compound, symmetry, method, magnetic moment [μB/atom]
orthorhombic Y2TeSe2, Pnma, r²SCAN+rVV10, 0.00
tetragonal Sr16FeV7O32, P4/mmm, r²SCAN+U, 0.00